Computed values

Calculations on Hf3V8Mo in P3m1, no. 156 with DFT (r2SCAN) yield a PDOS(EF) of hafnium 5d orbitals per eV per atom of Hf of 1.24, a PDOS(EF) of vanadium 3d orbitals per eV per atom of V of 1.35 and a PDOS(EF) of molybdenum 4d orbitals per eV per atom of Mo of 0.77. With DFT (r2SCAN), we obtain for LuOs2Si2 in I4/mmm, no. 139 a real part of the dielectric function at 633 nm of -0.61 and an imaginary part of the relative permittivity at 633 nm of 7.2. Calculations on Ba3HfV2O9 in C2, no. 5 with r²SCAN+U yield a highest spin moment in any atom-centred sphere of 0.75 μB. Calculations on Tl2RhBr6 in Fm-3m with r²SCAN+rVV10 yield an ε2^inter(3 eV) of 5.7 and an ε2^inter(5 eV) of 9.2.